EDIP (force field) predicts that 6H-SiC (P6₃mc, hexagonal) (started as P63mc (form 2)) has an energy relative to the R3m phase of 0.00 meV per atom.